Relaxed structures from a DFT study of N on Ge's site next to N on Ge's site in Ge (Fd-3m); at the measured lattice

They can include metastable forms, forms that only their symmetry keeps from distorting, and reference structures, such as a clean host or a free molecule. Many lattices were held, and may come from another functional. Learned potentials proposed many of the starting structures, and made any amorphous part.

A supercell with the defect (62 Ge and 2 N atoms), relaxed in r2SCAN:
64
Lattice="-11.3141 0.0001 0 -0.0001 11.3155 0 0 0 -11.3156" pbc="T T T"
Ge -2.234 9.081 -10.966
Ge -10.611 0.703 -10.597
Ge -4.96 0.713 -10.599
Ge -7.805 3.51 -10.551
Ge -2.249 3.643 -10.625
Ge -10.602 6.355 -10.599
Ge -7.672 9.066 -10.625
N -5.345 5.968 -10.208
Ge -3.89 5.059 -9.302
Ge -6.255 7.424 -9.303
Ge -0.815 7.763 -9.323
Ge -3.552 10.5 -9.323
Ge -6.402 2.077 -9.158
Ge -0.778 2.166 -9.223
Ge -9.238 4.913 -9.158
Ge -9.148 10.537 -9.223
Ge -2.15 0.662 -7.852
Ge -2.248 6.379 -7.885
Ge -4.936 9.067 -7.886
Ge -10.653 9.165 -7.852
Ge -7.803 0.646 -7.755
Ge -10.668 3.512 -7.755
Ge -5.012 3.508 -7.753
Ge -7.807 6.304 -7.753
Ge -9.197 2.118 -6.36
Ge -3.525 2.124 -6.371
Ge -0.775 4.979 -6.407
Ge -9.191 7.79 -6.371
Ge -3.526 7.789 -6.36
Ge -6.335 10.54 -6.407
Ge -0.683 10.633 -6.427
Ge -6.4 4.914 -6.319
Ge -10.603 0.712 -4.956
Ge -4.96 6.355 -4.956
Ge -2.085 9.23 -4.996
Ge -4.96 0.705 -4.945
Ge -7.803 3.512 -4.889
Ge -2.15 3.604 -4.909
Ge -10.609 6.354 -4.945
Ge -7.71 9.165 -4.909
Ge -0.682 2.183 -3.561
Ge -0.679 7.841 -3.563
Ge -9.131 10.633 -3.561
Ge -3.474 10.636 -3.563
Ge -6.335 2.167 -3.464
Ge -9.147 4.98 -3.464
Ge -3.55 5.078 -3.43
Ge -6.237 7.766 -3.431
Ge -2.084 0.753 -2.157
Ge -10.562 9.232 -2.158
Ge -7.707 0.663 -2.093
Ge -10.652 3.607 -2.093
Ge -4.934 3.645 -1.993
Ge -7.67 6.381 -1.993
Ge -2.23 6.72 -2.013
Ge -4.595 9.085 -2.013
N -3.141 8.175 -1.108
Ge -0.681 10.634 -0.765
Ge -9.189 2.126 -0.719
Ge -3.526 2.117 -0.717
Ge -0.814 5.079 -0.691
Ge -9.198 7.789 -0.717
Ge -6.236 10.502 -0.691
Ge -6.252 5.063 -0.35

A supercell with the defect (62 Ge and 2 N atoms), relaxed in HSE06:
64
Lattice="-11.3141 0.0001 0 -0.0001 11.3155 0 0 0 -11.3156" pbc="T T T"
Ge -2.238 9.078 -10.976
Ge -10.612 0.703 -10.599
Ge -4.958 0.71 -10.601
Ge -2.255 3.649 -10.621
Ge -10.604 6.357 -10.601
Ge -7.666 9.061 -10.621
Ge -7.805 3.51 -10.548
N -5.342 5.974 -10.218
Ge -3.903 5.064 -9.307
Ge -6.251 7.413 -9.307
Ge -0.819 7.767 -9.328
Ge -3.549 10.496 -9.328
Ge -6.4 2.073 -9.159
Ge -0.781 2.169 -9.224
Ge -9.241 4.915 -9.16
Ge -9.146 10.535 -9.224
Ge -2.152 0.661 -7.854
Ge -2.255 6.377 -7.891
Ge -4.938 9.061 -7.891
Ge -10.654 9.164 -7.854
Ge -7.803 0.644 -7.756
Ge -10.67 3.512 -7.756
Ge -5.013 3.508 -7.753
Ge -7.806 6.302 -7.753
Ge -9.195 2.119 -6.361
Ge -3.526 2.125 -6.37
Ge -0.779 4.981 -6.411
Ge -9.189 7.789 -6.37
Ge -3.527 7.788 -6.362
Ge -6.334 10.537 -6.411
Ge -0.683 10.633 -6.429
Ge -6.399 4.915 -6.316
Ge -10.603 0.711 -4.955
Ge -4.958 6.357 -4.954
Ge -2.085 9.23 -4.999
Ge -4.959 0.703 -4.946
Ge -7.802 3.513 -4.886
Ge -2.151 3.608 -4.906
Ge -10.611 6.356 -4.946
Ge -7.706 9.164 -4.906
Ge -0.682 2.186 -3.56
Ge -0.68 7.843 -3.562
Ge -9.129 10.633 -3.56
Ge -3.472 10.636 -3.562
Ge -6.333 2.168 -3.462
Ge -9.146 4.982 -3.462
Ge -3.547 5.084 -3.426
Ge -6.231 7.768 -3.426
Ge -2.085 0.757 -2.157
Ge -10.558 9.23 -2.157
Ge -7.705 0.661 -2.091
Ge -10.653 3.61 -2.091
Ge -4.936 3.648 -1.989
Ge -7.666 6.379 -1.989
Ge -2.235 6.731 -2.009
Ge -4.584 9.08 -2.009
N -3.152 8.162 -1.093
Ge -0.682 10.634 -0.769
Ge -9.188 2.126 -0.717
Ge -3.527 2.12 -0.715
Ge -0.818 5.085 -0.694
Ge -9.195 7.789 -0.715
Ge -6.23 10.497 -0.694
Ge -6.25 5.065 -0.342

A supercell with the defect (62 Ge and 2 N atoms), relaxed in PBEsol:
64
Lattice="-11.3141 0.0001 0 -0.0001 11.3155 0 0 0 -11.3156" pbc="T T T"
Ge -2.245 9.071 -10.974
Ge -10.609 0.705 -10.59
Ge -4.957 0.711 -10.598
Ge -7.802 3.513 -10.562
Ge -2.255 3.647 -10.625
Ge -10.603 6.358 -10.598
Ge -7.668 9.06 -10.625
N -5.356 5.958 -10.182
Ge -3.896 5.053 -9.295
Ge -6.261 7.419 -9.296
Ge -0.825 7.764 -9.328
Ge -3.551 10.49 -9.328
Ge -6.406 2.075 -9.166
Ge -0.783 2.174 -9.226
Ge -9.24 4.909 -9.166
Ge -9.141 10.533 -9.226
Ge -2.152 0.655 -7.861
Ge -2.25 6.37 -7.882
Ge -4.945 9.066 -7.883
Ge -10.66 9.164 -7.861
Ge -7.803 0.643 -7.754
Ge -10.671 3.512 -7.754
Ge -5.019 3.5 -7.75
Ge -7.814 6.296 -7.75
Ge -9.196 2.119 -6.362
Ge -3.523 2.118 -6.376
Ge -0.771 4.982 -6.403
Ge -9.196 7.792 -6.376
Ge -3.527 7.789 -6.361
Ge -6.333 10.545 -6.403
Ge -0.682 10.634 -6.434
Ge -6.401 4.913 -6.316
Ge -10.604 0.71 -4.954
Ge -4.959 6.356 -4.955
Ge -2.084 9.231 -5
Ge -4.963 0.711 -4.94
Ge -7.804 3.511 -4.882
Ge -2.153 3.6 -4.913
Ge -10.604 6.352 -4.94
Ge -7.715 9.163 -4.913
Ge -0.683 2.186 -3.562
Ge -0.671 7.849 -3.566
Ge -9.128 10.633 -3.562
Ge -3.467 10.644 -3.566
Ge -6.334 2.174 -3.455
Ge -9.14 4.981 -3.455
Ge -3.541 5.079 -3.433
Ge -6.236 7.775 -3.433
Ge -7.703 0.655 -2.089
Ge -2.079 0.755 -2.15
Ge -10.659 3.612 -2.089
Ge -10.56 9.236 -2.15
Ge -4.935 3.654 -1.988
Ge -7.66 6.38 -1.988
Ge -2.224 6.726 -2.02
Ge -4.59 9.091 -2.02
N -3.129 8.187 -1.134
Ge -0.683 10.632 -0.754
Ge -9.191 2.124 -0.726
Ge -3.529 2.118 -0.718
Ge -0.818 5.085 -0.691
Ge -9.196 7.786 -0.718
Ge -6.23 10.498 -0.691
Ge -6.241 5.074 -0.341

A supercell with the defect (62 Ge and 2 N atoms), relaxed in RPBE:
64
Lattice="-11.3141 0.0001 0 -0.0001 11.3155 0 0 0 -11.3156" pbc="T T T"
Ge -2.245 9.07 -10.958
Ge -10.61 0.704 -10.591
Ge -4.958 0.712 -10.599
Ge -7.8 3.515 -10.562
Ge -2.251 3.646 -10.622
Ge -10.602 6.357 -10.599
Ge -7.668 9.064 -10.622
N -5.317 5.997 -10.234
Ge -3.883 5.066 -9.308
Ge -6.248 7.432 -9.309
Ge -0.82 7.766 -9.323
Ge -3.549 10.496 -9.323
Ge -6.402 2.077 -9.162
Ge -0.782 2.171 -9.226
Ge -9.237 4.913 -9.162
Ge -9.143 10.533 -9.226
Ge -2.153 0.658 -7.857
Ge -2.249 6.375 -7.886
Ge -4.941 9.066 -7.887
Ge -10.657 9.162 -7.857
Ge -7.803 0.643 -7.755
Ge -10.671 3.512 -7.755
Ge -5.006 3.51 -7.756
Ge -7.805 6.309 -7.756
Ge -9.195 2.119 -6.362
Ge -3.52 2.122 -6.371
Ge -0.777 4.982 -6.408
Ge -9.192 7.795 -6.371
Ge -3.527 7.789 -6.359
Ge -6.332 10.538 -6.409
Ge -0.682 10.633 -6.43
Ge -6.4 4.915 -6.32
Ge -10.604 0.71 -4.954
Ge -4.959 6.356 -4.956
Ge -2.086 9.229 -4.996
Ge -4.965 0.707 -4.945
Ge -7.803 3.512 -4.885
Ge -2.153 3.606 -4.907
Ge -10.607 6.35 -4.945
Ge -7.708 9.162 -4.908
Ge -0.682 2.186 -3.561
Ge -0.681 7.836 -3.56
Ge -9.129 10.633 -3.561
Ge -3.479 10.635 -3.56
Ge -6.333 2.172 -3.459
Ge -9.143 4.982 -3.459
Ge -3.545 5.078 -3.429
Ge -6.237 7.77 -3.43
Ge -2.084 0.752 -2.154
Ge -10.562 9.232 -2.154
Ge -7.703 0.658 -2.09
Ge -10.656 3.611 -2.09
Ge -4.936 3.649 -1.992
Ge -7.666 6.379 -1.992
Ge -2.237 6.713 -2.007
Ge -4.603 9.079 -2.007
N -3.168 8.147 -1.082
Ge -0.686 10.63 -0.754
Ge -9.19 2.124 -0.725
Ge -3.527 2.117 -0.717
Ge -0.817 5.08 -0.694
Ge -9.198 7.788 -0.717
Ge -6.235 10.498 -0.694
Ge -6.241 5.074 -0.358
